Simulation summary

RPBE run on Σ41 (338)[1-10] symmetric tilt grain boundary in bcc Mo (remark: not checked against measurements) finished: work of separation = 4.04 J/m²
r²SCAN+rVV10 run on unsupported (100) nanosheet comprising 6 cationic layers of orthorhombic Pca21-HfO2, polar axis c, 1×2 cell, bare, doped with 1 Si for Hf per 51 Å² cell, dopants in the second cation layer (remark: not checked against measurements; the doped film is only metastable) finished: mean effective coordination number of Si = 4.0, mean bond length of Si = 1.661 Å, mean Bader charge of Si = 3.21 e, mean change in the bond vectors far from the dopants = 0.08 Å
HSE run on intermetallic Li3Ga2 (R-3m), cell and coordinates from the r²SCAN meta-GGA finished: mean Fermi velocity = 11.3 ×10⁵ m/s
r²SCAN run on amorphous In-Ga-Zn oxide (In:Ga:Zn = 1:2:1), O atom (bonded to 1 In, 1 Ga and 2 Zn; 2.78 Å from the defect) at an O vacancy holding one H (charge -1; as H on metal; the missing O was bonded to 3 Ga; nearest metals Ga at 1.4 Å, Zn at 2.0 Å, Ga at 2.3 Å, Zn at 3.0 Å and Ga at 3.2 Å) (remark: such values missed their lab check; a learned potential made the glass; metals trap two of the electrons, and in HSE06 such forms are almost never as stable as charge +1) finished: quadrupole coupling C_Q of ¹⁷O = -3.19 MHz, field-gradient asymmetry η = 0.26
r²SCAN on r²SCAN+rVV10 geometries run on bare (111)-oriented aluminum surface, Mo atom (in Cl4Mo; bonded to 4 Cl, and to 4 Al of the surface) of the adsorbed product of the step MoCl5 → MoCl4* + Cl*, surface concentration Γ = 0.91 nm⁻² (remark: the product may have lower forms) finished: Bader charge of Mo (ground state) = 0.10 e, Bader charge of Mo (with the core hole, counting its charge) = -0.07 e, local spin moment of Mo (ground state) = 1.40 μB, local spin moment of Mo (with the core hole) = 1.31 μB, adsorbate's gain of Bader electrons with the core hole (which overstates the charge transfer) = 1.02
rev-vdW-DF2 run on Ni(cyclo[CCHCHCHCH])Cp adsorbed on Ni(111) (remark: this method missed its lab check) finished: formation energy (against Ni(s), CH4(g) and H2(g)) = 9.84 eV
r²SCAN-D4//ωB97X-D3(BJ) run on the gas-phase ion-pair formation e⁻ + HOCO → C(OH)⁺ + O⁻ + e⁻, parent molecule: hydroxyformyl radical (remark: not checked against measurements) finished: thermochemical threshold energy at 0 K = 13.53 eV
PBEsol + Boltzmann transport with a constant mean free path run on intermetallic Zr5Ni4Al (P4/m), cell and coordinates from the r²SCAN meta-GGA (remark: not checked against measurements) finished: transverse orbital magnetoresistance Δρ/ρ (averaged over three axes, with field times mean free path at 100 T nm) = 1.5 %, transverse orbital magnetoresistance Δρ/ρ (averaged over three axes, with field times mean free path at 1000 T nm) = 40 %, longitudinal orbital magnetoresistance Δρ/ρ (averaged over three axes, with field times mean free path at 100 T nm) = 0.73 %, longitudinal orbital magnetoresistance Δρ/ρ (averaged over three axes, with field times mean free path at 1000 T nm) = 16 %
r²SCAN+rVV10 run on wurtzite GaN with La on 8.33% of the cation sites, (0001) film at -1% biaxial strain, one quasi-random Ga44La4N48 cell, single domain (remark: not checked against measurements) finished: elastic constant C11 = 317 GPa, elastic constant C12 = 145 GPa, elastic constant C13 = 110 GPa, elastic constant C33 = 351 GPa, elastic constant C44 = 77 GPa
r²SCAN+rVV10 run on SiCl4 adsorbed on fluorinated bixbyite Y2O3(111) with 3.1 bridging F per nm², not dissociated, surface concentration 0.52E14 cm-2 (remark: not checked against measurements; at best metastable, as a reacted form is lower in r2SCAN+rVV10) finished: adsorption energy (negative if bound) = -1.72 eV
transition-state theory on r²SCAN+rVV10 run on amorphous SiO2 with 4.1 OH per nm², reaction [C2H3O2]* + Mo(PhEt)2 → [C2H3O2]Mo(PhEt)* + PhEt (Mo(PhEt)2 = bis(ethylbenzene)molybdenum) at a full inhibitor layer of acetic acid (bound by AcOH + OH* → C2H3O2* + H2O; 3.4 per nm²), less one molecule per cell,, 1.45 nm² cell, gas at 10 Pa (remark: not checked against measurements; from a constrained structure, not a true saddle; one patch of a glass that a learned potential made; the constraint may raise the top; the products lie above the transition state; the slab has a lower form; with estimated vibrations) finished: log10 of the reaction probability per collision (250 °C) = -17.5
binary-encounter-Bethe (BEB) theory on Hartree-Fock orbitals with an ωB97M-V threshold run on gaseous Rh(acac)(chd), name: (acetylacetonato)(1,3-cyclohexadiene)rhodium (remark: not checked against measurements; Hartree-Fock's electronic state may differ from DFT's) finished: total electron-impact ionization cross section at 50 eV = 30.9 Å², total electron-impact ionization cross section at 70 eV = 33.2 Å², total electron-impact ionization cross section at 100 eV = 32.9 Å², total electron-impact ionization cross section at 200 eV = 26.7 Å², total electron-impact ionization cross section at 500 eV = 16.0 Å², total electron-impact ionization cross section at 1000 eV = 9.78 Å²